Simulation summary

AlAs (aluminum arsenide) (F-43m), PKA on the As sublattice, bonded to 4 Al, 144-atom cell at 0 K, kicked about 3° off [111], 68° from pointing at a bonded neighbour, on a line that passes 2.1 Å from the Al atom 4.2 Å ahead by r2SCAN molecular dynamics (remark: not checked against measurements; the damage lies in a narrow window, as a stronger kick left none; from the kinematics of one head-on collision with a free atom) → threshold H ion energy for any lasting displacement damage 261 eV, threshold He ion energy for any lasting displacement damage 71.1 eV, threshold B ion energy for any lasting displacement damage 31.1 eV, threshold F ion energy for any lasting displacement damage 21.2 eV, threshold Ar ion energy for any lasting displacement damage 15.1 eV, threshold As ion energy for any lasting displacement damage 13.7 eV
InGaAs2, recoiling In atom, CuAu-ordered zinc blende structure, bonded to 4 As, 144-atom cell at 0 K, kicked about 3° off [100], 56° from pointing at a bonded neighbour, on a line that passes 1.9 Å from the As atom 4.5 Å ahead by r2SCAN molecular dynamics (remark: not checked against measurements; from the kinematics of one head-on collision with a free atom) → threshold H ion energy for any lasting displacement damage 522 eV, threshold He ion energy for any lasting displacement damage 138 eV, threshold B ion energy for any lasting displacement damage 57.2 eV, threshold F ion energy for any lasting displacement damage 36.9 eV, threshold Ar ion energy for any lasting displacement damage 23.5 eV, threshold As ion energy for any lasting displacement damage 18.8 eV
AlSb (F-43m), recoiling Al atom, bonded to 4 Sb, 144-atom cell at 0 K, kicked along [0.34 0.92 -1], 49° from pointing at a bonded neighbour, on a line that passes 1.1 Å from the Al atom 4.2 Å ahead by r2SCAN molecular dynamics (remark: not checked against measurements; from the kinematics of one head-on collision with a free atom) → threshold H ion energy for any lasting displacement damage 52.1 eV, threshold He ion energy for any lasting displacement damage 16.1 eV, threshold B ion energy for any lasting displacement damage 8.86 eV, threshold F ion energy for any lasting displacement damage 7.47 eV, threshold Ar ion energy for any lasting displacement damage 7.52 eV, threshold As ion energy for any lasting displacement damage 9.30 eV
AlF3 (aluminum fluoride), PKA on the Al sublattice, α-AlF3 structure, bonded to 6 F, 176-atom cell at 0 K, kicked about 3° off [10-10], 40° from pointing at a bonded neighbour, on a line that passes 1.1 Å from the F atom 1.4 Å ahead by r2SCAN molecular dynamics (remark: not checked against measurements; a lower window of damage may have been missed; from the kinematics of one head-on collision with a free atom) → threshold H ion energy for any lasting displacement damage 558 eV, threshold He ion energy for any lasting displacement damage 172 eV, threshold B ion energy for any lasting displacement damage 94.9 eV, threshold F ion energy for any lasting displacement damage 79.9 eV, threshold Ar ion energy for any lasting displacement damage 80.5 eV, threshold As ion energy for any lasting displacement damage 99.5 eV